Calculated properties

r2SCAN on HSE06 geometries gives a defect pair of a substitutional Sn atom and a substitutional Se atom in diamond cubic Si (space group Fd3̄m, No. 227) (charge +1, spin 1/2, about C3v symmetry) (remark: probably depends on the cell's size) a net spin on all the Se atoms of 0.02 electrons, a net spin on all the Si atoms of 0.92 electrons and a net spin on all the Sn atoms of 0.06 electrons.